Th2Cu2Tl (Cmmm), (061) surface by r2SCAN meta-GGA -> surface energy 1.21 J/m^2
Dy4Cu3Ga (Im-3m), (110) surface by r2SCAN meta-GGA -> surface energy 1.16 J/m^2
Ti4GaN2 (P63/mmc), (10-12) surface by r2SCAN meta-GGA -> surface energy 2.21 J/m^2
(001) Hf$_2$Au surface (I4/mmm) by r2SCAN meta-GGA -> surface energy 1.60 J/m^2
Mg8Hg7Zn16GeS32 (P-42m), (101) surface by r2SCAN meta-GGA -> surface energy 0.43 J/m^2
(100) As$_4$Se$_4$ surface (P2$_1$/c) by r2SCAN+rVV10 -> surface energy 0.19 J/m^2
MnP-type IrSi (Pnma), (001) surface by DFT-LDA -> surface energy 2.51 J/m^2
(010) Ba$_5$In$_2$O$_2$ surface (C2/m) by r2SCAN+rVV10 -> surface energy 0.46 J/m^2
(20-1) NiOsSb$_4$ surface (C2/m), without spin polarization by r2SCAN+rVV10 -> surface energy 1.27 J/m^2
(100) Ti$_2$MoGe$_6$ surface (C222) by r2SCAN meta-GGA -> surface energy 1.49 J/m^2
(010) Ca$_7$Ga$_3$N$_2$ surface (Cmmm) by r2SCAN meta-GGA -> surface energy 0.74 J/m^2
(0001) Sc$_8$N$_5$ surface (R-3m) by r2SCAN+rVV10 -> surface energy 1.63 J/m^2
K$_2$(NO$_2$)(NO$_3$) (Ima2), (010) surface plane by r2SCAN meta-GGA -> surface energy 0.17 J/m^2
(111) Sc$_2$Ir$_6$B surface (Fm-3m) by r2SCAN meta-GGA -> surface energy 2.60 J/m^2
(110) ThRu$_2$B$_2$ surface (Fddd) by r2SCAN meta-GGA -> surface energy 1.98 J/m^2
Nb5InC2 (Immm), (001) surface by r2SCAN meta-GGA -> surface energy 2.00 J/m^2
ZrGe2O6 (Pbcn), (001) surface by r2SCAN+rVV10 -> surface energy 1.71 J/m^2
Sr2ZnSi3 (Fmmm), (010) surface by r2SCAN meta-GGA -> surface energy 1.00 J/m^2
(010) Pb$_8$In$_{15}$AlO$_{40}$ surface (Cm) by r2SCAN meta-GGA -> surface energy 0.80 J/m^2
(011) Ni$_8$ZnSi$_2$ surface (Immm), without spin polarization by r2SCAN meta-GGA -> surface energy 2.15 J/m^2
(111) CaZn$_2$F$_6$ surface (Pnma) by r2SCAN meta-GGA -> surface energy 0.63 J/m^2
(213) AgCu$_2$AsSe$_4$ surface (I-42m) by r2SCAN+rVV10 -> surface energy 0.47 J/m^2
NiPtF6 (R-3), (01-12) surface by r2SCAN+rVV10 (remark: may be polar) -> surface energy 1.26 J/m^2
(0001) InSbSi$_2$Te$_6$ surface (P312) by r2SCAN+rVV10 -> surface energy 0.14 J/m^2
(210)-oriented cubic AuNTi3 surface (Pm-3m) by r2SCAN meta-GGA -> surface energy 2.44 J/m^2
(102) ThNi$_2$Ge$_2$ surface (I4/mmm), without spin polarization by r2SCAN meta-GGA -> surface energy 1.39 J/m^2
Ag3AuS2 (R-3m), (11-20) surface by r2SCAN meta-GGA (remark: perhaps lowered by a distortion) -> surface energy 0.22 J/m^2
(0001) Co$_3$Ge$_2$ surface (R-3m) by r2SCAN meta-GGA -> surface energy 1.37 J/m^2
(112) Li$_2$BaGeO$_4$ surface (I-42m) by r2SCAN+rVV10 -> surface energy 0.98 J/m^2
(010) W$_7$Mo$_5$ surface (Cmmm) by r2SCAN meta-GGA -> surface energy 3.52 J/m^2
(110) Ba$_2$Zn$_3$Si surface (Fmmm) by r2SCAN meta-GGA -> surface energy 0.62 J/m^2
Ho3CrO6 (R-3), (21-34) surface by r2SCAN+U -> surface energy 1.46 J/m^2